* low-cristobalite SiO2(101) (single-silanol coverage: 4.9 nm⁻²), band of the Si-O stretch of OH bonded to Si (mixed with the bend of OH bonded to Si; motion of the slab's own bonds; 4 modes per cell) at the reacting site before the step O-H* + GaMe3 → O-GaMe2* + CH4, slab model with a cell area of 1.6 nm²: rev-vdW-DF2 d_avg of the bonds involved in the stretching mode 1.644 Å